DFT results

r²SCAN gives Pd2Cu11Zn7(021) surface [Pmmm] a surface energy of 1.35 J/m2.
r2SCAN+rVV10 predicts that the (100) surface of TlBi3Te2I6 [C2] has a surface energy of 0.22 J/m2.